Q: What does DFT-PBEsol give for hafnium niobium carbide (Hf2NbC3) in #164?
A: The volume is 11.8 Å³ per atom.

Q: What does DFT-PBEsol give for the Ta-Pt-Ga compound TaPtGa in #194?
A: The DOS near E_F (about ±0.2 eV) is 0.632 states/eV per atom.

Q: What does MN15-L give for the Mo-Zn compound MoZn3 in #221?
A: The computed band gap E_g is 0.00 eV.

Q: What does DFT-PBEsol give for monoclinic BaCO3 (at 12 GPa)?
A: The static dielectric constant κ is 9.2.
In experiments on BaCO3 (Pnma) at ambient pressure, the static permittivity is 8.5 (at 167 kHz).

Q: What does DFT-r2SCAN give for Ag2LuBiTe4 in P2/m?
A: The average distance from Ag to its 6 nearest neighbors is 3.051 Å.

Task: estimate the GFN1-xTB (tight binding) result for Al4As3N in #38 (+1% biaxial strain in the (010) plane) (remark: doubtful: it relaxed to a cell whose proportions differ from the given one's by over 8%).
Answer: lowest zone-centre optic mode frequency (negative when imaginary) 22.64 cm^-1

Task: estimate the DFT (LDA) result for TaNb3Se2 in P4mm.
Answer: E_form -0.54 eV per atom

Q: What does DFT-HSE06 give for zinc-blende MnTe?
A: The computed band gap E_g is 1.68 eV.
Experimentally, MnTe (zincblende, F-43m) has a band gap of 3.2 eV (film).

Q: What does DFT-HSE06 give for Pb2GeSeTe2 in Imm2?
A: The E_form is -0.33 eV per atom.

Task: estimate the DFT-r2SCAN result for Y2CoAl3 in Cm.
Answer: DOS near E_F (about ±0.2 eV) 0.745 states/eV per atom, unscreened plasma energy averaged over polarisation directions 3.261 eV and directionally averaged resistivity–mean free path product 16.11 10⁻¹⁶ Ω m²

Q: What does MACE-MPA-0 (machine-learned potential) give for the Mo-Ir-Rh compound Mo2IrRh in #123?
A: The second-order elastic constant C44 is 195.9 GPa, the Poisson's ratio (Hill) is 0.266, the longitudinal sound speed in the polycrystalline material is 6.305 km s⁻¹, the v_t (polycrystal) is 3.560 km s⁻¹ and the elastic-constant Debye temperature T_D is 479.4 K.

Q: What does DFT (LDA) give for the Nb-Rh-Pt compound Nb3Rh2Pt in #123 (remark: doubtful: it includes the strain energy of another functional's geometry)?
A: The E_form is -0.50 eV per atom.

Task: estimate the DFT-HSE06 result for the Mo-Ag-Ga compound MoAgGa2 in #123.
Answer: volume 15.4 Å³ per atom

Task: estimate the DFT-r2SCAN result for cobalt nickel vanadium silicide (CoNi3V2Si6) in #42.
Answer: E_form -0.39 eV per atom

Q: What does HSE03 give for C3Si2Ti in #25?
A: The computed smallest direct gap is 2.091 eV.

Task: estimate the r2SCAN+SOC result for hafnium vanadium phosphide (HfV3P2) in #107.
Answer: DOS near E_F (about ±0.2 eV) 0.717 states/eV per atom

Task: estimate the SevenNet-l3i5 (machine-learned potential) result for FHHgO in #62 (remark: without LO-TO splitting).
Answer: highest optical phonon frequency at Γ 3254 cm^-1

Task: estimate the DFT-HSE06 result for ordered Hf0.25Zr0.5Ti0.25O2 in #65.
Answer: computed band gap E_g 4.20 eV

Task: estimate the DFT-PBEsol result for ordered Mg0.25Cd0.25Zn0.5O in #121.
Answer: B_0 128 GPa

Q: What does BEEF-vdW give for Mg6SeTe5 in #146 (+3% biaxial strain in the (10-10) plane, other dimensions held)?
A: The energy relative to the unstrained structure is 14.03 meV atom⁻¹ and the avg. in-plane stress (+ = tension) is 2.130 GPa.

Task: estimate the SevenNet-0 (machine-learned potential) result for GeS2 in P41212.
Answer: E_form -0.28 eV per atom
Experiment gives GeS2 (phase not stated) a formation enthalpy of -0.4332 eV/atom (298 K).

Q: What does rVV10 give for ordered SbAsTe0.5Se2.5 in #8?
A: The volume is 28.1 Å³ per atom.

Q: What does DFT-PBEsol give for C2HfN2Nb3 in #47?
A: The lowest zone-centre optic mode frequency (negative when imaginary) is 115.2 cm^-1.

Q: What does HISS give for Sr5CaGa4As8 in C2?
A: The directionally averaged hole effective mass (harmonic mean) is 0.267 m0 and the ΔE_mix vs. C2/c Ca3Ga2As4 and C2/c Sr3Ga2As4 is -7.642 meV atom⁻¹.